[DFT-r2SCAN] Cu3(PO4)2 (space group P-1): energy cost of O2 loss = 3.51 eV per molecule, relative mass loss Δm/m0 for the first O2 release step = 4.2 %
[DFT-PBE] MgFeGe (space group Pnma): E_form = -0.13 eV per atom
[DFT-r2SCAN] SrOs2B2 (space group Fddd): volume per atom = 15.4 Å³/atom
[DFT-r2SCAN] HgMoO4 (space group I-4): E_form = -1.43 eV per atom
[r2SCAN+U] MnF4 (space group I4/mmm): magnetic moment per atom = 0.00 μ_B/atom
[r2SCAN+rVV10] K3PdP2I (space group P21/m): E_form = -0.89 eV per atom
[HSE06+D3] Hg3O2Cl2 (space group I213): theoretical minimum direct energy gap = 2.25 eV, crystal density = 7.44 g/cc, energy relative to the most stable decomposition products = 105 meV per atom [expt.: Hg3O2Cl2 (black monoclinic, P21/c): density = 8.53 g/cm³]
[DFT-r2SCAN] Ti3Te (space group Pm-3n): theoretical energy band gap = 0.00 eV